Calculated properties

Formula, Space group, System, Method, Remark, Result
wurtzite GaN with B on 16.7% of the cation sites, -, "(0001) film at -2% biaxial strain, one quasi-random Ga40B8N48 cell", r2SCAN meta-GGA, the same calculation in r2SCAN+rVV10 missed its lab check, ε∞ perpendicular to c 5.21; high-frequency relative permittivity ε∞ along c 5.64
polar Pca2₁ phase of Hf0.5Zr0.5O2 with 6.25 cat.% Y and compensating vacancies on 1.56% of O sites, -, "biaxially strained (+1%) (001) film, single Hf15Zr15Y2O63 SQS, coherent polarization reversal by exchange of the polar and nonpolar spacer layers", DFT-LDA, not checked against measurements, energy barrier for polarization reversal 37.8 meV per formula unit; energy difference between the reversed and initial states at fixed dopant positions 15.4 meV per formula unit; spontaneous polarization Ps (half the switched charge along c) 48.6 μC/cm²
"Sn(NMe2)4 adsorbed on bare α-quartz SiO2(0001), closed by siloxane bridges", -, molecularly adsorbed at 0.70 per nm², r2SCAN+rVV10, -, closest-contact distance between adsorbate H and surface O atoms not bonded to each other 2.51 angstrom; largest Δd(Sn-N) on adsorption 0.013 angstrom; largest Δd(C-H) on adsorption -0.012 angstrom
the reaction N(CH3)2* + H2O* → HN(CH3)2* + OH* on Mo(111), -, -, optB88-vdW//rev-vdW-DF2, the same calculation in rev-vdW-DF2 missed its lab check, Ea relative to separately adsorbed reactants 0.28 eV
LaCl2⁻ + H dissociation channel of electron attachment to an isolated LaHCl2 molecule, -, -, B2GP-PLYP-D3(BJ)//ωB97X-D3(BJ), not checked against measurements, thermochemical threshold at 0 K 1.46 eV
InGaZnO4 in the amorphous phase, -, "Ga atom (bonded to 5 O; 3.78 Å from the defect) at an O vacancy (charge +2; the missing O was bonded to 2 In and 1 Zn; nearest metals Zn at 2.1 Å, In at 2.2 Å, In at 2.4 Å, Ga at 3.1 Å and Ga at 3.4 Å)", LAK on r2SCAN geometries, such values missed their lab check; a learned potential made the glass, C_Q(⁷¹Ga) 21.6 MHz
hcp Co, "P63/mmc, hexagonal", "migration of the Mn_Co–v_Co pair, path: the lowest for long-range travel", DFT (PBEsol), a rival form or path lies close; a doubtful electronic state; the same calculation in RPBE missed its lab check, "pressure derivative of the migration barrier, dE_m/dP 3.7 Å^3; biaxial strain sensitivity of the activation energy for migration, (001) plane, tension positive -39 meV/%; minimum strain derivative of the migration barrier over orientations, uniaxial stress along [100] (tensile strain positive) -43 meV/%; maximum strain derivative of the migration barrier over orientations, uniaxial stress along [100] (tensile strain positive) 50 meV/%"
wurtzite GaN co-doped with Li (8.33% of cation sites) and Nb (8.33% of cation sites), -, "fully relaxed Ga40Li4Nb4N48 supercell, one special quasi-random structure", r2SCAN meta-GGA, not checked against measurements, electromechanical coupling coefficient k_t² 1.3 %
GeSi3, P-4m2, "Li on Si's site, an ordered alloy, on the 2g site with 2 Si + 2 Ge neighbours at a mean 2.38 Å", DD-RSH-CAM, a charge may not be stable; this method missed its lab check on levels, ZPL position for hole capture by a center of charge -1 0.57 eV; Franck-Condon shift dFC for capture of a hole by a center of charge -1 0.18 eV; avg. phonon energy (h⁺ capture at q = -1) 26 meV; Huang–Rhys factor (lower bound) for hole capture in the -1 charge state 6.8; classical NMP hole-capture barrier (initial charge state -1) 0.22 eV; peak emission energy Eem for hole capture at charge -1 (if radiative) 0.39 eV
Rh, "Fm-3m, cubic", "Cl bound to a monovacancy, Cl coordinated by 12 Rh, vacancy formation energy included, Cl from HCl releasing H2", r2SCAN+rVV10 on rescaled r2SCAN geometries, not checked against measurements, heat of solution without zero-point correction 3.60 eV; heat of solution with the ZPE correction calculated in r2SCAN 3.58 eV
an extra Cu atom in organosilicate glass (SiCOH) with one methyl group to each Si, -, "charge 0, mean over cells", r2SCAN meta-GGA, the glass is a bond-switching model; charge or spin leaves the guest in some cells, q_Bader(Cu) at the migration saddle 0.34 e; M_tot at the migration TS 1 Bohr magnetons; shortest interatomic distance to Cu at the migration transition state 1.47 angstrom; host strain energy at the saddle point of the hop 4.75 eV
amorphous oxide with a metal composition of In:Ga:Zn = 1:1:2, -, "O atom (bonded to 1 In, 1 Ga and 1 Zn at 1.88 to 2.06 Å), defect-free quenched configuration #5", r2SCAN with semicore states, such values missed their lab check; a learned potential made the glass, ¹⁷O C_Q 5.40 MHz
B-Nb2O5, C2/c, Ca on Nb's site, r2SCAN with HSE06 band edges, a further charge may be stable, most positive stable charge state -1 e; lower limit of the stable charge states -3 e
wurtzite Al0.67Sc0.33N with Zn on 8.33% of the cation sites and Si on 8.33% of the cation sites, -, "stress-free, one quasi-random Al24Sc16Si4Zn4N48 cell", DFT (PBEsol), -, "ε11^S (static, ⊥ c) 10.46; εzz (static, z ∥ c) at constant strain 14.97"
pair of neutral H and Rh atoms in vacuum, -, "pair energy minus the sum of the isolated-atom energies, lowest state found", scalar-relativistic PBE0, not checked against measurements, V(r = 1.2 Å) -1.226 eV; V(r = 1.3 Å) -2.203 eV
aqueous Ge–S oxidation reaction between Br2 and the GeH2(OH)–SGeH3 molecular cluster model of GeS2, -, "3 more waters included explicitly, 1 mol dm⁻³ etchant, oxidation proceeds stepwise", LC-ωPBE-D3(BJ)/SMD//B3LYP-D4, "this method missed its lab check; no saddle was found, so a constrained structure stands in for it; in ωB97M-V/SMD it lies below a neighboring minimum, so is no barrier from that side", "free energy of the S–Br bond-forming transition state TS1 relative to the isolated reactants at 25 °C 25.2 kJ mol⁻¹; Gibbs energy of the fourth transition state relative to the separated reactants (Br-Br breaks, 25 °C) -23.2 kJ/mol"
hafnon (HfO4Si), -, "P_O, Δμi = 0 for all elements, relative to the elemental phases", HSE06 hybrid DFT, an unsure finite-size correction; not checked against measurements, formation energy in the +5 charge state with the Fermi level at the valence band maximum -6.02 eV
a 6-atom Ti cluster on W(110), -, lowest flat-lying form, r2SCAN+rVV10, -, "shortest Ti-Ti distance in the cluster 2.74 angstrom; shortest bond length to surface W 2.58 angstrom; net atomic charge summed over the cluster, Bader method 4.01 e; net spin magnetisation of the cluster by Hirshfeld partitioning 0.0 Bohr magnetons; adhesion energy relative to the free cluster frozen in its supported geometry (positive = bound) 22.90 eV"
γ-H3NiZr, -, "after r2SCAN structural relaxation, unit cell with a < c < b", HSE06 hybrid DFT, -, "ρλ along the a axis at constant λ 11.3 ×10⁻¹⁶ Ω m²; ρ₀λ product along b (constant mean free path approximation) 19.8 ×10⁻¹⁶ Ω m²; ρλ along the c axis at constant λ 16.7 ×10⁻¹⁶ Ω m²; ρλ product (constant mean free path, from the direction-averaged conductivity) 15.1 ×10⁻¹⁶ Ω m²"
zinc-blende Si0.5Ge0.5, -, "nearest-neighbor P_Ge–v_Si pair, ordered alloy, lowest-energy configuration for each charge state", HSE06 hybrid DFT, the spin is unsure; not checked against measurements, "E(0/−1) - E_VBM 0.48 eV; shift per unit pressure of the (0/-1) defect level measured from the valence band edge, ET − EV 1 meV/GPa; pressure coefficient of the energy separation from the (0/-1) level up to the CBM -19 meV/GPa"
gas-phase ligand exchange Ir(EtCp)(cod) + Al(CH3)3 → Ir(CH3)(cod) + Al(EtCp)(CH3)2, -, "cod: 1,5-cyclooctadiene", r2SCAN-D4//ωB97X-D3(BJ), not checked against measurements, enthalpy change at 298 K from the separated reactants to the singlet activated complex of step 1 of 2 81.3 kJ mol⁻¹
wurtzite OZn, "P63mc, hexagonal", "Se_O, charge +1, spin 1/2, about C1 symmetry, nucleus: Zn with 3 O at 1.93 to 1.95 Å and 1 Se at 2.39 Å, 2.39 Å from the atom with the most spin", HSE06 hybrid DFT, the isotropic part lacks core polarization, isotropic hyperfine coupling constant of ⁶⁷Zn -15.2 MHz; b(⁶⁷Zn) (hyperfine convention A∥ = a + 2b) 2.69 MHz
B2CoW2, "Immm, orthorhombic", "r2SCAN-relaxed structure, a < b < c", r2SCAN meta-GGA, -, "specific Sharvin conductance, (001) plane 0.555 ×10¹⁵ S/m²; specific Sharvin conductance, (100) plane 0.727 ×10¹⁵ S/m²; specific Sharvin conductance, (010) plane 0.829 ×10¹⁵ S/m²; specific Sharvin conductance, (110) plane 0.750 ×10¹⁵ S/m²; specific Sharvin conductance, (101) plane 0.702 ×10¹⁵ S/m²; specific Sharvin conductance, (011) plane 0.761 ×10¹⁵ S/m²"
amorphous In-Zn oxide (In:Zn = 1:2), -, "H atom (neighbours Zn at 1.71 Å (which has 4 O), Zn at 1.85 Å (3 O), In at 1.96 Å (4 O); nearest O at 2.42 and 2.52 Å) at an O vacancy holding two H (charge +1; as two H on metals; the missing O was bonded to 1 In and 3 Zn; nearest metals Zn at 1.7 Å, In at 1.9 Å, Zn at 2.2 Å, Zn at 2.7 Å and In at 3.2 Å)", r2SCAN meta-GGA, a learned potential made the glass; this form is never the stable one in HSE06, atomic s spin population ρs in the PAW sphere 0.097 electrons
Si3H8 adsorbed on Ni/Si-terminated NiSi(111) precovered with 1.9 (Cp) per nm², -, 1.54 nm² cell, optB88-vdW//rev-vdW-DF2, the same calculation in rev-vdW-DF2 missed its lab check on clean surfaces, "surface binding energy of the adsorbate, Eb (negative if bound) -0.79 eV"
"Ag diffusion in the fcc Au matrix, away from grain boundaries", -, -, DFT (PBEsol), the same calculation in r2SCAN missed its lab check, diffusion barrier of the Ag_AuV_Au pair 0.69 eV
bare a-HfO2, -, "reaction Hf(NEtMe)4 → Hf(NEtMe)3* + NEtMe* (Hf(NEtMe)4 = tetrakis(ethylmethylamido)hafnium), 1.19 nm² slab cell, gas phase at 10 Pa", transition-state theory on rev-vdW-DF2//r2SCAN+rVV10, this method missed its lab check on sticking probabilities; crowded by its periodic images; one patch of a glass that a learned potential made; the adsorbed molecule has a nearly broken bond, "common logarithm of the net per-site reaction rate in s⁻¹ at 150 °C, competition from other reactions ignored 4.1; common logarithm of the net per-site reaction rate in s⁻¹ at 250 °C, competition from other reactions ignored 4.1; common logarithm of the net per-site reaction rate in s⁻¹ at 350 °C, competition from other reactions ignored 4.0; common logarithm of the net per-site reaction rate in s⁻¹ at 450 °C, competition from other reactions ignored 4.0"
the gas-phase ion-pair formation e⁻ + Ta(NtBu)Br3 → Ta(NtBu)Br2⁺ + Br⁻ + e⁻, -, -, ωB97M-V//ωB97X-D3(BJ), not checked against measurements, thermochemical threshold at 0 K 8.53 eV
"Si(100)-(2×1) with two Cl atoms per dimer, one at each end", -, "N atom (in C8H24N4Zr; bonded to 2 C and Zr; one of 3 alike) of reacted Zr(NMe2)4 (split into C6H18ClN3Zr (with Cl from the slab, with no bond to the surface) and C2H6N (on Si)), at a coverage of 0.85/nm²", HSE06 ΔSCF on r2SCAN+rVV10 geometries, "its lab check passed, but had no case like this; other products may be lower", "N 1s BE (vs. E_vac of the adsorbate-free surface, one-point calibration to experiment) 403.01 eV"
wurtzite AlN co-doped with Zn (8.33% of cation sites) and Si (8.33% of cation sites), -, "(0001) film, εxx = εyy = +2%, single SQS cell (Al40Zn4Si4N48), lowest unconstrained switching pathway found, 48 f.u. switched", HSE06 on r2SCAN+rVV10 geometries, -, computed band-gap energy (at the transition state) 4.19 eV
"F-covered AlN(10-10) at a coverage of 4.3 F atoms/nm², starting from the clean surface", -, "reaction HF(g) → F(surface) + 1/2 H2(g), A = 0.93 nm² per surface cell", RPBE//r2SCAN+rVV10, "not checked against measurements; a rebuilt layer, which a real surface needn't reach", "coverage-averaged reaction energy, 0 → this coverage -1.18 eV"
the gas-phase dissociation SiCl3(NCO)⁺ → SiCl2(NCO)⁺ + Cl, -, -, ωB97M-V//ωB97X-D3(BJ), not checked against measurements, dissociation energy (T = 0 K) 1.20 eV